Simulation summary

Crystal  Symmetry  Case  Functional  Remark  Result
step H2O* + Cl* → HCl* + OH* on Mo(110) with a preadsorbed Cl coverage of 5.3 nm⁻²  -  supercell area of 1.12 nm²  RPBE//rev-vdW-DF2  not checked against measurements; the layer rearranges into a higher form than its reference, and a lower one may exist; an adsorbed state may be short-lived  ΔE_r (each adsorbed species calculated separately) 0.80 eV
silanol-terminated SiO2(101) in the α-cristobalite structure, α_OH = 4.9 OH/nm² (single silanols only)  -  reaction O-Ti(C5H5)(NMe2)2* + O3 → O-Ti(NMe2)2(C5H5O3)* (oxidant's insertion; following O-H* + TiCp(NMe2)3 → O-Ti(C5H5)(NMe2)2* + HNMe2; the grafted Ti is bonded to one O of the surface), 1.63 nm² supercell  rev-vdW-DF2//r2SCAN+rVV10  not checked against measurements; a higher saddle may lie on the way; one determinant describes ozone poorly  E_TS relative to separated reactants -0.27 eV; ΔE‡_rev 0.54 eV
RuCl(CO)2 on the Al/Ru-terminated (110) surface of RuAl  -  -  rev-vdW-DF2  -  Ru–C bond length in the adsorbate 2.03 Å; C–O bond length in the adsorbate 1.24 Å; Ru–Cl bond length in the adsorbate 2.33 Å
Mo3Si  Pm-3n  one He atom captured by the Si monovacancy, He with 2 Mo and 4 Si neighbors, one Mo having left its site to become an antisite on the Si sublattice  PBEsol on rescaled r2SCAN geometries  not checked against measurements  interstitial He–vacancy binding energy without zero-point correction (positive = attractive) 3.11 eV; He–vacancy binding energy (relative to interstitial He, positive for attraction, with r2SCAN ZPE correction) 3.11 eV